DFT results

optB88-vdW run on Ga₂La₃Rh₂Zn in Imm2, No. 44 (remark: doubtful: it includes the strain energy of another functional's geometry) finished: ΔE_f = -0.62 eV atom⁻¹
LDA run on FeSi₂V₂ in P4/mbm, No. 127 (remark: doubtful: it includes the strain energy of another functional's geometry) finished: ΔE_f = -0.46 eV atom⁻¹
r2SCAN run on CoIr₂Mo in Amm2, No. 38 finished: ΔE_f = -0.23 eV atom⁻¹
PBEsol run on Co₂LaP in Cmmm, No. 65 finished: ΔE_f = -0.69 eV atom⁻¹
rev-vdW-DF2 run on Co₇Ni₂Y₃ in R3̄m, No. 166 (remark: doubtful: it includes the strain energy of another functional's geometry) finished: ΔE_f = -0.24 eV atom⁻¹
AM05 run on CdCs₂O₄Ti in I4̄, No. 82 finished: ΔE_f = -2.16 eV atom⁻¹
RPA@r²SCAN run on nickel monophosphide (NiP) in Cmcm, No. 63 finished: ΔE_f = -0.32 eV atom⁻¹
r2SCAN run on Cl₇FGe₂Sn in Cm, No. 8 (remark: doubtful: it includes the strain energy of another functional's geometry) finished: ΔE_f = -1.14 eV atom⁻¹
PBEsol run on Mg2ScAl in I4/mmm finished: ΔE_f = -0.16 eV atom⁻¹
BEEF-vdW run on MgHg5S6 in C222 finished: ΔE_f = -0.30 eV atom⁻¹
PET-OMat-S (machine-learned potential) run on Co₂Ge₃Ni in P4/mmm, No. 123 finished: ΔE_f = -0.03 eV atom⁻¹
vdW-DF2 run on Ba₄Te₁₀Zr₃ in I4/mmm, No. 139 (remark: doubtful: it includes the strain energy of another functional's geometry) finished: ΔE_f = -1.20 eV atom⁻¹
r2SCAN run on IrLaMnP₂ in F222, No. 22 (remark: doubtful: it includes the strain energy of another functional's geometry) finished: ΔE_f = -0.99 eV atom⁻¹
PBEsol run on Al₄LaOs in Pmma, No. 51 finished: ΔE_f = -0.50 eV atom⁻¹
PBEsol run on PdAuAg2Sn6 in P2 finished: ΔE_f = -0.10 eV atom⁻¹
r2SCAN run on cadmium silicon arsenide (CdSiAs₂) in Amm2, No. 38 (remark: doubtful: it includes the strain energy of another functional's geometry) finished: ΔE_f = -0.06 eV atom⁻¹; vs observed: CdSiAs2 (I-42d): formation enthalpy -74.5 kJ/mol
r2SCAN run on FrCrS2 in R-3m finished: ΔE_f = -1.12 eV atom⁻¹
r2SCAN run on Ti2PbN in R-3m finished: ΔE_f = -1.03 eV atom⁻¹
PBEsol run on Cd₂La₅Sn in I4/mcm, No. 140 finished: ΔE_f = -0.37 eV atom⁻¹
SOGGA run on NbPt3 in Pmmn finished: ΔE_f = -0.70 eV atom⁻¹
r2SCAN run on VHfTaO6 in P42nm finished: ΔE_f = -3.26 eV atom⁻¹
SevenNet-0 (machine-learned potential) run on CaInAlSe4 in I-4 (remark: doubtful: it relaxed to a cell whose proportions differ from the given one's by over 8%) finished: ΔE_f = -1.04 eV atom⁻¹
MACE-MPA-0+D3(BJ) (machine-learned potential) run on SnZnO2 in P21/m finished: ΔE_f = -1.38 eV atom⁻¹
PET-MAD-S 1.6 (machine-learned potential) run on Na5InF8 in C2/m finished: ΔE_f = -2.93 eV atom⁻¹